Simulation summary

## ordered HgGeAs0.5P1.5 (C2), p-type carriers
r2SCAN with spin–orbit coupling results
remark: The undoped crystal's own electrons and holes change the coefficient by 10 μV/K or more up to 10¹⁸ per cm³ at 300 K, up to 10¹⁹ at 600 K and up to 10¹⁹ at 900 K, and the second set's often at heavier doping and lower temperature too. Those values, of which some even have their sign reversed, hang on the gap, and on giving electrons and holes the same relaxation time. r2SCAN usually makes a gap too narrow. HSE06 gives these bands a gap of 0.49 eV
600 K Seebeck coefficient when doped to 1e+18 carriers per cubic centimeter: -11 μV K⁻¹
600 K Seebeck coefficient when doped to 1e+19 carriers per cubic centimeter: 259 μV K⁻¹
600 K Seebeck coefficient when doped to 1e+20 carriers per cubic centimeter: 169 μV K⁻¹
600 K Seebeck coefficient when doped to 1e+21 carriers per cubic centimeter: 79 μV K⁻¹

## ordered W<sub>0.5</sub>Mo<sub>0.5</sub> (Cmmm)
PBEsol with spin–orbit coupling results
maximum phonon energy: 33 meV

## Ga(SO4)F (P-1), at 300 K
DFT-r2SCAN results
frequency at 50% cumulative lattice thermal conductivity for 100 nm grains: 88 cm-1
frequency at 90% cumulative lattice thermal conductivity for 100 nm grains: 249 cm-1

## LiBiF4 (I41/a), electrons
HSE06 with spin–orbit coupling results
600 K Seebeck coefficient when doped to 1e+18 carriers per cubic centimeter: -808 μV K⁻¹
600 K Seebeck coefficient when doped to 1e+19 carriers per cubic centimeter: -610 μV K⁻¹
600 K Seebeck coefficient when doped to 1e+20 carriers per cubic centimeter: -412 μV K⁻¹
600 K Seebeck coefficient when doped to 1e+21 carriers per cubic centimeter: -211 μV K⁻¹